DFT results

CdLi4As2 [R-3m]
functional: DFT-PBEsol
E_f: -0.55 eV/atom

tetragonal intermetallic MgFePd6 [I4mm, no. 107]
functional: DFT-r2SCAN
density: 10.05 g/cm3
mean nearest-neighbour distance: 2.720 angstrom
cell parameter a: 3.922 angstrom
length of lattice vector c: 15.44 angstrom
Fe-site bond length averaged over the 12 nearest neighbours: 2.730 angstrom

ScHfIrCo [F-43m], -2% biaxial strain in the (110) plane
functional: DFT-PBEsol
orbital moment of the most magnetic element: 0.038 Bohr magnetons
E_strain: 11.09 meV per atom
average in-plane stress (tensile positive): -5.758 GPa

MnBi2S4 [C2/m], spins ferromagnetic
functional: TASK
magnetic moment per atom: 0.71 μB/atom